{"formula": "α-quartz silica", "case": "nearest-neighbor F_O–Hf_Si pair, net magnetization 0 μB (q = +1), 1 μB (q = 0), metastable geometry for q = +1", "xc": "HISS", "remark": "it has rearranged away from the named sites; one charge is never the lowest (negative U); the carrier changes its orbital on the way; one vibration describes it poorly; such barriers missed their lab check, and real ones can be far lower", "classical hole-capture energy barrier from the crossing of the configuration-coordinate curves, initial charge 0 [eV]": 0.84, "Marcus barrier for hole capture in charge state 0 [eV]": 0.77}
{"formula": "IGZO", "sg": "P2/m", "case": "nearest-neighbor Al_Zn–V_In pair, cation-ordered model, 6-fold O-coordinated In site, mean neighbour distance 2.19 Å, spin moment 1 μB at charge -1 and 0 μB at charge -2", "xc": "HISS", "remark": "from an extrapolated curve; such barriers missed their lab check, and real ones can be far lower", "classical hole-capture energy barrier from the crossing of the configuration-coordinate curves, initial charge -2 [eV]": 0.08}
{"formula": "α-gallium nitride", "case": "nearest-neighbor F_N–Ge_Ga pair, spin magnetic moments of 1 and 0 μB in charge states +2 and +1, respectively", "xc": "HISS", "remark": "one charge is never the lowest (negative U); the pair isn't bound at some charges; from an extrapolated curve; such barriers missed their lab check, and real ones can be far lower", "classical barrier for electron capture at charge state +2 (configuration-coordinate diagram) [eV]": 0.31}
{"formula": "baddeleyite-type hafnium oxide", "case": "nearest-neighbor V_Hf–Hᵢ pair, net magnetization 0 μB (q = +1), 1 μB (q = 0), metastable geometry for q = 0", "xc": "HSE", "remark": "a lower electronic state was found; the carrier changes its orbital on the way; one vibration describes it poorly; the host also self-traps holes; such barriers missed their lab check, and real ones can be far lower", "classical hole-capture energy barrier from the crossing of the configuration-coordinate curves, initial charge 0 [eV]": 0.13, "Marcus barrier for hole capture in charge state 0 [eV]": 0.17}
{"formula": "cubic Y2O3", "sg": "Ia-3", "case": "Bi on Y's site, on the Y site with 6 O neighbours at a mean 2.28 Å, net spin 0 μB at charge +2 and 1 μB at charge +1", "xc": "HSE", "remark": "one charge is never the lowest (negative U); the host also self-traps holes; such barriers missed their lab check, and real ones can be far lower", "classical hole-capture energy barrier from the crossing of the configuration-coordinate curves, initial charge +1 [eV]": 0.10, "Marcus barrier for hole capture in charge state +1 [eV]": 0.07}
{"formula": "HfZrO4", "sg": "Pc", "case": "Y on Zr's site next to a vacancy of O, on the O site with 1 Hf + 2 Zr neighbours at a mean 2.11 Å, net spin 1 μB at charge +2 and 0 μB at charge +1", "xc": "HISS", "remark": "the host also self-traps holes; from an extrapolated curve; such barriers missed their lab check, and real ones can be far lower", "classical hole-capture energy barrier from the crossing of the configuration-coordinate curves, initial charge +1 [eV]": 0.05, "Marcus barrier for hole capture in charge state +1 [eV]": 0.05}
{"formula": "wurtzite AlN", "sg": "P63mc", "case": "P on Al's site, net spin 0 μB at charge +2 and 1 μB at charge +1", "xc": "r²SCAN", "remark": "one charge is never the lowest (negative U); from an extrapolated curve; such barriers missed their lab check, and real ones can be far lower", "classical barrier for electron capture at charge state +2 (configuration-coordinate diagram) [eV]": 0.09, "Marcus barrier for electron capture in charge state +2 [eV]": 0.11, "Marcus barrier for hole capture in charge state +1 [eV]": 0.76}
{"formula": "monoclinic gallium oxide", "case": "nearest-neighbor S_O–V_Ga pair, Ga site of CN 4 (mean Ga–O 1.84 Å) plus O site of CN 4 (mean O–Ga 2.01 Å), net spin 1 μB at charge +2, 0 μB at charge +1, metastable at charges +2 and +1", "xc": "r²SCAN", "remark": "it has rearranged away from the named sites; one charge is never the lowest (negative U); the same atoms are lower as another defect; the host also self-traps holes; such barriers missed their lab check, and real ones can be far lower", "classical hole-capture energy barrier from the crossing of the configuration-coordinate curves, initial charge +1 [eV]": 0.01, "Marcus barrier for hole capture in charge state +1 [eV]": 0.01}